Na5LiBr6 [C2/m, no. 12]
functional: r2SCAN+rVV10
Br 4p PDOS per atom integrated over occupied states: 5.7
bromine 4p band centre (filled states only, valence band top at zero): -0.97 eV

V3Ni12Al [P-6m2, no. 187]
functional: r²SCAN
remark: metallic, and in good metals electrons carry most of the heat
bulk modulus divided by modulus of rigidity: 2.21
longitudinal wave velocity: 6.58 km/s
S-wave velocity V_S: 3.50 km/s
average sound velocity: 3.91 km/s
Debye temperature T_D: 525 K
minimum phonon thermal conductivity: 1.5 W/m·K

YNi7O12 [Im-3]
functional: r2SCAN+U
imaginary part of the interband dielectric function at 3 eV: 5.4
imaginary part of the interband dielectric function at 5 eV: 5.7

Sc3IrGa2AlGe2 [Amm2, no. 38]
functional: r²SCAN
Re ε_r at 633 nm wavelength: 15
imaginary part of the dielectric function at 633 nm: 19